Computed values

rev-vdW-DF2//r2SCAN+rVV10 gives the reaction Al(HCOO)2* + F* → Al vacancy + AlF(HCOO)2(g) at a top Al atom (originally bonded to 6 F) on alpha-AlF$_3$ (01$\bar{1}$2), 6-fold coordinated site (1.92 nm² cell) (remark: not checked against measurements; a state may be metastable) an energy to desorb the etch product of 5.80 eV.
r2SCAN+rVV10 predicts that the reaction HfCl4* → Hf vacancy + HfCl4(g) at a top Hf atom (originally bonded to 6 F) on HfF4(-111) (1.78 nm² cell) (remark: not checked against measurements; a state may be metastable) has an energy to desorb the etch product of 1.89 eV.
HSE06-D3(BJ)//r2SCAN+rVV10 predicts that the reaction Ga(HCOO)2* + F* → Ga vacancy + GaF(HCOO)2(g) at a top Ga atom (originally bonded to 5 F) on amorphous GaF$_3$ model (1.39 nm² cell) (remark: not checked against measurements; one site of one small amorphous model) has an energy to desorb the etch product of 2.90 eV.
RPBE//r2SCAN+rVV10 gives the reaction Hf(acnac)3* + F* → Hf vacancy + HfF(acnac)3(g) (acnac = 4-iminopent-2-en-2-olate) at a top Hf atom (originally bonded to 6 F; already out on the surface, 6.3 Å from its lattice site) on fluorinated monoclinic HfO2(-111), with 18.3 F per nm² (in a rebuilt form of the surface, 1.31 nm² cell) (remark: not checked against measurements; crowded by its periodic images; includes a rearrangement of the surface; the surface has many rebuilt forms, and lower ones may exist; the surface is metastable, as it has a lower form) an energy to desorb the etch product of -0.40 eV.
RPBE//r2SCAN+rVV10 predicts that the reaction La(dmae)* + 2 Cl* → La vacancy + LaCl2(dmae)(g) (dmae = 2-dimethylaminoethoxide) at a top La atom (originally bonded to 8 Cl) on LaCl3(10-10) (1.96 nm² cell) (remark: not checked against measurements) has an energy to desorb the etch product of 1.76 eV.
RPBE//r2SCAN+rVV10 predicts that the reaction Ag(PMe3)* + Cl* → Ag vacancy + AgCl(PMe3)(g) at a top Ag atom (originally bonded to 4 Cl) on AgCl surface with (100) orientation (1.81 nm² cell) (remark: not checked against measurements; the whole slab distorted, so it may not be the real surface) has an energy to desorb the etch product of -0.35 eV.
rev-vdW-DF2//r2SCAN+rVV10 predicts that the reaction Sn(PEt3)2* + 4 F* → Sn vacancy + SnF4(PEt3)2(g) at a top Sn atom (originally bonded to 6 F) on SnF$_4$ surface with (001) orientation (1.65 nm² cell) (remark: not checked against measurements; a state may be metastable) has an energy to desorb the etch product of 3.12 eV.
ωB97M-V//r2SCAN+rVV10 gives the reaction Zn(tfac)* + F* → Zn vacancy + ZnF(tfac)(g) (tfac = trifluoroacetylacetonate) at a top Zn atom (originally bonded to 5 F) on ZnF$_2$ surface with (110) orientation (1.65 nm² cell) (remark: not checked against measurements) an energy to desorb the etch product of 3.77 eV.
RPBE//r2SCAN+rVV10 predicts that the reaction Zn(Me2amd)2* → Zn vacancy + Zn(Me2amd)2(g) (Me2amd = N,N'-dimethylacetamidinate) at a top Zn atom (originally bonded to 4 Cl) on delta-ZnCl$_2$ (100) (1.82 nm² cell) (remark: not checked against measurements; a state may be metastable) has an energy to desorb the etch product of 0.08 eV.
HSE06-D3(BJ)//r2SCAN+rVV10 predicts that the reaction Sc(Me2amd)2* + F* → Sc vacancy + ScF(Me2amd)2(g) (Me2amd = N,N'-dimethylacetamidinate) at a top Sc atom (originally bonded to 6 F) on hexacoordinate site on the (100) face of ScF$_3$ (1.62 nm² cell) (remark: not checked against measurements; a state may be metastable; includes a rearrangement of the surface; the vacancy's form may be peculiar to r2SCAN+rVV10) has an energy to desorb the etch product of 4.65 eV.
rev-vdW-DF2//r2SCAN+rVV10 gives the reaction Cu(PEt3)2* + Cl* → Cu vacancy + CuCl(PEt3)2(g) at a top Cu atom (originally bonded to 3 Cl) on CuCl(110) (1.60 nm² cell) (remark: not checked against measurements; the whole slab distorted, so it may not be the real surface) an energy to desorb the etch product of 2.14 eV.
r2SCAN+rVV10 predicts that the reaction Sr(OiPr)* + F* → Sr vacancy + SrF(OiPr)(g) at a top Sr atom (originally bonded to 7 F) on SrF2(111) (1.29 nm² cell) (remark: not checked against measurements) has an energy to desorb the etch product of 6.79 eV.
ωB97M-V//r2SCAN+rVV10 predicts that the reaction Zr(OiPr)3* + F* → ZrF(OiPr)3(g) at the added Zr atom (originally bonded to 6 F) on β-ZrF4(100) with one added ZrF4 unit (1.54 nm² cell) (remark: not checked against measurements) has an energy to desorb the etch product of 2.86 eV.
r2SCAN+rVV10 predicts that the reaction Mg(CH3)* + F* → Mg vacancy + MgF(CH3)(g) at a top Mg atom (originally bonded to 3 O and 3 F) on fluorinated MgO(111), with 13.1 F per nm² (1.22 nm² cell) (remark: not checked against measurements) has an energy to desorb the etch product of 6.02 eV.
RPBE//r2SCAN+rVV10 predicts that the reaction TiI* + 3 F* → Ti vacancy + TiF3I(g) at a top Ti atom (originally bonded to 4 O and 2 F) on fluorinated anatase TiO2(101), with 10.3 F per nm² (1.16 nm² cell) (remark: not checked against measurements) has an energy to desorb the etch product of 1.13 eV.
HSE06-D3(BJ)//r2SCAN+rVV10 gives the reaction Cu(hfac)* → Cu vacancy + Cu(hfac)(g) at a top Cu atom (originally bonded to 3 Br) on CuBr surface with (110) orientation (1.78 nm² cell) (remark: not checked against measurements; a state may be metastable; the whole slab distorted, so it may not be the real surface) an energy to desorb the etch product of 2.12 eV.